At the BEEF-vdW level, ZnNiO2 (R3m) (spins up-up-down-down) shows a net magnetization of 0.00 Bohr magnetons per atom.